Na3Cl2Br (space group I4/mmm), +3% biaxial strain in the (110) plane, other dimensions held by GGA-PBE → energy difference ΔE with respect to the unstrained lattice 5.498 meV atom⁻¹, average in-plane normal stress (+ tensile, − compressive) 1.321 GPa
titanium niobium molybdenum carbide TiNb3Mo2C3 (space group P3m1) by PET-OMat-S (machine-learned potential) → average volume per atom 13.5 Å³ per atom
ordered VS0.5Se1.5 (space group P3m1), fixed Nb2SSe3 cell by PBE+D3(BJ) → total magnetic moment per atom 0.28 μB per atom
lithium gallium vanadium oxide Li3Ga3VO8 (space group C2/m) by PBE+U → lattice constant a 10.18 Å, lattice parameter b 5.953 Å, c lattice constant 6.029 Å, interaxial angle β in the conventional cell 125.3 °